3C-SiC (space group F-43m), P-for-Si substitution neighboring a missing Si atom (P_Si–v_Si), 3C polytype, charge -1, spin 1, about Cs symmetry, nucleus: Si with 4 C at 1.82 to 1.92 Å, 1.82 Å from the atom with the most spin, mean of 2 alike; HSE06 (remark: the isotropic part lacks core polarization); ²⁹Si A-tensor principal component of least magnitude: 11.5 MHz; intermediate-magnitude principal value of the ²⁹Si hyperfine tensor: 12.5 MHz; ²⁹Si HF tensor principal value Aii (largest in magnitude): 13.2 MHz